| Formula | Symmetry | Functional | Mean bond length at the Ni site for 10-fold coordination [Å] | Mean bond length at the Pd site for 10-fold coordination [Å] |
|---|---|---|---|---|
| monoclinic Y₄Ni₃PdSi₂ | #8 | DFT-r2SCAN | 2.763 | 2.815 |